Computed values

crystal & case & functional & remark & Se 3d binding energy shift with respect to the pristine bulk [eV] \\
\hline
2H-tungsten(IV) selenide & V_Se-H_i pair, 2H polytype, at the measured lattice, charge +1, atom: Se with 3 W at 2.51 to 2.53 Å, 4.2 Å from the defect & HSE06 ΔSCF on r2SCAN geometries & such values missed their lab check, which had only other elements & 0.49 \\